DFT results

Task: estimate the HSE06 on r²SCAN geometries result for an O atom (bonded to 1 In, 1 Ga and 1 Zn; 2.00 Å from the defect) at interstitial H (charge +1; as a hydroxyl; nearest metals In at 2.6 Å, In at 2.6 Å, Zn at 2.8 Å, In at 2.8 Å and Zn at 3.0 Å) in low-density amorphous InGaZnO4 (4.75 g/cm³) (remark: such values missed their lab check; a learned potential made the glass).
Answer: ¹⁷O QCC (C_Q) 4.13 MHz